## Si40O70 model of amorphous SiOₓ with x = 1.75, reaction Si-Si + HBr → Si-Br + H-Si of one molecule with one Si-Si bond, lowest identified by screening such bonds
r2SCAN+rVV10 results
remark: barely checked against measurements; the glass is a bond-switching model; probably about 0.2 eV too low, to judge by coupled cluster on molecules
TS energy (relative to the isolated molecule and bare glass): 0.76 eV

## HCOOH* → HCOO* + H* step on the (111) facet of Rh precovered with 1.3 hfac per nm², 1.57 nm² cell, hfac: hexafluoroacetylacetonate
harmonic transition-state theory on optB88-vdW//rev-vdW-DF2 results
remark: the same calculation in rev-vdW-DF2 missed its lab check on clean surfaces' barriers
200 °C forward rate constant, log10(k/s⁻¹): 9.5
300 °C forward rate constant, log10(k/s⁻¹): 10.1
400 °C forward rate constant, log10(k/s⁻¹): 10.6
log₁₀(k_−1/s⁻¹), reverse step, per site with θ = 1 for each reacting adsorbate, T = 300 °C: 5.0

## Cu in Fm-3m, solute Co on the (100) surface, unreconstructed, with the step along [011], on the vicinal (9 -1 1) surface with terraces 11.4 Å wide, one Co per 7.6 Å of step, relative to Co in place of a top-layer Cu atom in the terrace's middle
DFT (PBEsol) results
remark: not checked against measurements
site energy for substitution of a step-edge Cu atom: 0.09 eV
E_site (solute replacing top-layer Cu at the step foot): -0.20 eV
energy of the adatom site at the step, with the extra Cu atom at its bulk chemical potential: 0.50 eV
site energy as a terrace adatom (extra Cu atom referenced to the bulk): 1.05 eV

## the aqueous cleavage of the Si-O bond of Si(OSiH3)F2-OSiH3 (a cluster model of SiO2) by HF2⁻, 6 further explicit waters, etchant at 1 mol/L, associative path
ωB97M-V/C-PCM//B3LYP-D4 results
remark: this method missed its lab check; the change with temperature is unreliable
log10(k_Eyring/s⁻¹) per bond at 80 °C with 1 mol/L etchant: 5.4

## Mg on Ga's site with added H near the interface of Al2O3 on GaN(0001), 3.5 Å from the Al2O3/Ga-face GaN(0001) interface (interface 1), on the GaN side
hybrid DFT (HSE06) results
remark: one site in one model; shallow levels aren't counted; its depth differs with its charge
thermodynamically stable charge state for all Fermi levels in the GaN gap: 0.00 e

## amorphous In-Ga-Zn-O (In:Ga:Zn = 4:2:3), O atom (bonded to 2 In, 1 Ga and 1 Zn; 2.54 Å from the defect) at an O vacancy with one H 3.7 Å away (charge -1; as H on metal; the missing O was bonded to 1 In, 1 Ga and 2 Zn; the metals nearest to the vacant site are Zn at 1.6 Å, In at 2.0 Å, In at 2.2 Å, Zn at 2.3 Å and Ga at 3.0 Å)
LAK on r2SCAN geometries results
remark: such values missed their lab check; a learned potential made the glass; it may ionize in a larger cell; metals trap two of the electrons, and in HSE06 such forms are almost never as stable as charge +1
¹⁷O quadrupolar coupling constant C_Q: 2.37 MHz

## Zr on Si's site near the interface of Hf0.5Zr0.5O2/SiO2 on Si(001), 2.5 Å from the lower Si(001) interface (interface 4) into the amorphous SiO2, bonded to 4 O atoms
hybrid DFT (HSE06) results
remark: one site in one model; shallow levels aren't counted
single stable charge state over the full range of E_F in the Si gap: 0.00 e

## Nb substituting for one Ta atom at a depth of 1.2 Å in Si-terminated TaSi2(10-12)
r2SCAN+rVV10 on rescaled rev-vdW-DF2 geometries results
remark: the same calculation in rev-vdW-DF2 missed its lab check on pure metals
substitutional energy of Nb at the Ta site (μ_Nb and μ_Ta from the pure solids): -0.27 eV
segregation energy ΔE_seg referenced to a like site 4.2 Å beneath the surface (negative values favour this site): -0.04 eV

## heavily doped InGaZnO4 (R3m) in which 1.4×10²¹ cerium atoms per cm³ replace 11.1% of the zinc atoms, crystalline, Ga and Zn in distinct layers, ordered neutral dopants, lattice constants fixed at pristine r2SCAN values, SOC neglected
TASK on r2SCAN geometries results
remark: the same calculation in HSE06 missed its lab check; the Fermi level is uncertain
E_F − E_VBM: 4.064 eV
blue shift of the absorption edge: 1.406 eV

## the gas-phase ion-pair formation e⁻ + C2F5CH=CH2 → C2F5⁻ + C2H3⁺ + e⁻, parent molecule: 3,3,4,4,4-pentafluoro-1-butene
CCSD(T)//ωB97X-D3(BJ) results
remark: not checked against measurements
thermodynamic threshold energy at 0 K: 11.28 eV

## a-SrTiO3, reaction Ti-O + HF → Ti-F + H-O of one molecule with one Ti-O bond, lowest identified by screening such bonds
PBE0-D3(BJ) on r2SCAN+rVV10 geometries results
remark: the same calculation in r2SCAN+rVV10 missed its lab check on reaction energies; a learned potential made the glass; the search is unsure in glasses with a metal; the attacked bond doesn't fully break
Δ_rE relative to the infinitely separated molecule and glass, negative if exoergic: -2.16 eV

## monoclinic hafnium(IV) oxide in #14, sulfur–tin defect pair (SO–SnHf), most stable geometry for each charge state
DFT (r2SCAN) results
remark: its two charges lie on unlike sites or axes; not checked against measurements
trap level E_t − E_v (0/2-): 3.84 eV
linear pressure coefficient of ε(0/-2) − E_VBM: 33 meV/GPa
pressure coefficient of the (0/-2) transition level relative to the conduction band, as depth below the CBM: -27 meV/GPa